Simulation summary

[PET-OMat-S+D3(BJ) (machine-learned potential)] Ag2SrI4 [C2/m, #12]: energy of formation = -1.1 eV/atom
[HSE06 hybrid DFT] Sc5AlN6 [P2/m, #10]: energy of formation = -1.9 eV/atom
[DFT (PBEsol)] InAl5Sb6 [P3m1, #156]: energy of formation = -0.1 eV/atom
[rVV10] HfZrPtSe6 [P3m1, #156]: energy of formation = -1.0 eV/atom
[r2SCAN meta-GGA] NaCaBi [F-43m]: energy of formation = -0.8 eV/atom
[SOGGA11] LaAg2Al2 [I4/mmm, #139]: energy of formation = -0.4 eV/atom
[SevenNet-0 (machine-learned potential)] Ca2Au [I4/mmm, #139]: energy of formation = -0.6 eV/atom
[r2SCAN meta-GGA] Ga8P4As3Sb [P3m1, #156]: energy of formation = -0.4 eV/atom
[HSE06 hybrid DFT] Mg3Ag2In [P4/mmm] (remark: doubtful: it relaxed to a cell whose proportions differ from the given one's by over 8%): energy of formation = -0.2 eV/atom
[r2SCAN meta-GGA] Hf4CN2 [I-4m2, #119]: energy of formation = -1.4 eV/atom
[DFT (PBEsol)] CaFeBiHfO6 [R3, #146] (remark: not the ground state): energy of formation = -2.2 eV/atom
[MACE-MPA-0 (machine-learned potential)] Al4NPSb2 [Pm]: energy of formation = -0.4 eV/atom
[DFT-LDA] In4Al3N2Sb5 [R3m, #160] (remark: doubtful: it includes the strain energy of another functional's geometry): energy of formation = 0.1 eV/atom
[r2SCAN meta-GGA] NiCu2 [Cmcm]: energy of formation = 0.0 eV/atom
[rVV10] ordered PdSe1.75S0.25 [P3m1, #156]: energy of formation = -0.3 eV/atom
[SevenNet-l3i5 (machine-learned potential)] CaLuZn [I4mm, #107]: energy of formation = -0.2 eV/atom
[r2SCAN+SOC] Zr2TiC [P-6m2, #187]: energy of formation = -0.5 eV/atom
[r2SCAN meta-GGA] SrMoO3 [C2/m, #12]: energy of formation = -2.6 eV/atom; vs observed: SrMoO3 (Pm-3m): formation enthalpy -306 kcal/mol (298 K)
[DFT-LDA] BaCu2Se2 [P-3m1]: energy of formation = -0.8 eV/atom
[PET-MAD-S 1.6 (machine-learned potential)] ScZr4Mg [Cmmm]: energy of formation = 0.1 eV/atom
[MACE-MPA-0 (machine-learned potential)] Hf3Ni2IrCu3Al3 [Imm2, #44]: energy of formation = -0.5 eV/atom
[DFT (PBEsol)] SrBO3 [P1, #1]: energy of formation = -2.5 eV/atom
[r2SCAN+SOC] LaCu4Ga [Cmmm]: energy of formation = -0.3 eV/atom
[DFT (PBEsol)] La2GaCu3O6 [C2/m, #12] (remark: doubtful: it relaxed to a cell whose proportions differ from the given one's by over 8%): energy of formation = -1.9 eV/atom